{"formula": "BaMg4Ga2Pb", "sg": "P4/mmm", "xc": "r2SCAN", "min. optical phonon freq. at Γ (imag. as negative) [1/cm]": 68.12}
{"formula": "TiAu2Zn", "sg": "Fm-3m", "xc": "HSE06", "remark": "doubtful: it includes the strain energy of another functional's geometry", "enthalpy of formation [eV atom⁻¹]": -0.36}
{"formula": "BeZnCd4S6", "sg": "Cm", "xc": "HSE06", "V/N [Å³/atom]": 22.2}
{"formula": "ordered Mg0.6Zn0.4Se", "sg": "I-4m2", "case": "ε = +3% along [110], all other strain components zero", "xc": "TM", "energy relative to the unstrained structure [meV atom⁻¹]": 4.706, "uniaxial tensile stress (negative in compression) [GPa]": 2.121}